Simulation summary

With GGA-PBEsol, we obtain for a tellurium dopant on a sulfur site (site 2 of 8) in ordered AgCd₀.₅Zn₁.₅GaS₄ (space group No. 1) (1 out of 16) a theoretical widest gap near the Fermi level of 1.279 eV and a theoretical gap between filled and empty levels of 1.279 eV.
Calculations on Sr₄Ru₂CoNiSi₄ (space group No. 121) with r²SCAN yield a theoretical band gap of 0.00 eV.